## amorphous In-Ga-Zn oxide (In:Ga:Zn = 1:4:1), O atom (bonded to 2 Ga and 1 Zn at 1.86 to 2.00 Å), defect-free, quenched sample 6
r²SCAN results
remark: such values missed their lab check; a learned potential made the glass
C_Q (e²qQ/h) of ¹⁷O: 4.98 MHz
electric field gradient asymmetry parameter: 0.66

## N1 Ta1 (space group P6̄2m, #189), vacancy-mediated migration of Bi, substitutional on the Ta site, paired with V_Ta
PBEsol on r²SCAN geometries results
remark: not checked against measurements; activation energies built on it missed their lab check
migration energy along [001]: 4.82 eV
upper bound on the barrier to 3D long-range migration, Em: 6.54 eV
highest transition-state energy among the impurity hops, referenced to the ground-state impurity–vacancy complex: 0.34 eV

## In-Ga-O in the amorphous phase (In:Ga at. ratio 1:5), Ga atom (bonded to 5 O; 3.20 Å from the defect) at interstitial H (charge -1; as H on metal; nearest metals Ga at 1.6 Å, Ga at 1.7 Å, Ga at 2.7 Å, Ga at 3.1 Å and Ga at 3.1 Å)
LAK on r²SCAN geometries results
remark: such values missed their lab check; a learned potential made the glass; usually not the lowest form at this charge
⁷¹Ga C_Q: 15.4 MHz

## the reaction SiH3CH3* → CH3* + SiH3* on Si-terminated CoSi2(111) precovered with 5.4 Co per nm², 1.12 nm² cell
rev-vdW-DF2 results
remark: this method missed its lab check on clean surfaces' barriers; an adsorbed state may be short-lived; it may split as it lands; only an estimate, as no saddle converged
Ea from the adsorbed reactant: 0.63 eV

## rutile SnO2 (space group P42/mnm), Hg on Sn's site, charge +1, spin 1/2, about C2h symmetry, nucleus: O with 1 Hg at 2.05 Å and 2 Sn at 2.09 to 2.13 Å, 2.65 Å from the atom with the most spin, mean of 2 alike
DD-PBE0 on HSE06 geometries results
remark: the sign means little, as η is near 1
¹⁷O quadrupole coupling constant: -11.0 MHz

## surface-hydroxylated (0001) α-Al₂O₃ (areal density of bridging OH = 15.3 nm⁻²), C atom (in a molecule with no bond to the surface; bonded to 2 O and C) of intact adsorbed EtCOOH, coverage 0.73 × 10¹⁴ cm⁻²
r²SCAN+rVV10 results
shortest C–O bond length: 1.23 Å
longest C–O bond length: 1.31 Å
r(C-C): 1.51 Å
height above the topmost non-hydrogen atom of the adsorbate-free surface: 3.1 Å

## cubic diamond (C), substitutional Ag (AgC), total spin moment of 3 μB in the 0 charge state and 2 μB in the -1 charge state
HISS results
remark: the spin is unsure; this method missed its lab check
acceptor ionization energy (0/-1): 3.75 eV
Ec − ε(0/-1): 2.27 eV

## thermal ALD of CuAl2 on Al/Cu-terminated θ-CuAl2(101) from Cu(P(CH3)3)(acac), then Al(CH3)3, then H2, doses: 10 Pa for 2 s then 100 Pa for 10 s then 100 Pa for 10 s, with 5 s purges, acac: acetylacetonate
a mean-field microkinetic model on optB88-vdW//rev-vdW-DF2 (worse than guessing on published processes) results
remark: this model missed its lab check; growth from the precursor alone may be false; the precursor already loosens a ligand as it lands; the model has no sink for the precursor's carbon, so any that stays limits growth; saturation is unsure, as dense layers rebuild the surface; self-limited growth, off the film's composition, with solid C favoured
net growth per cycle (GPC) of Al at 300 °C: 0.17 atoms/nm²
net growth per cycle (GPC) of Cu at 300 °C: 0.38 atoms/nm²